DFT-LDA gives CGeSi2 (space group R3m, #160) a V/N of 14.5 Å³ per atom. DFT (PBEsol) predicts that AsBiCaMg2 (space group P3m1, #156) has a V/N of 26.1 Å³ per atom. SevenNet-0+D3(BJ) (machine-learned potential) predicts that AlAs4GaIn2 (space group R3m, #160) has a V/N of 25.5 Å³ per atom. DFT-LDA predicts that Ge3O8Si (space group Immm, #71) (-3% biaxial strain in the (001) plane) has a V/N of 8.4 Å³ per atom.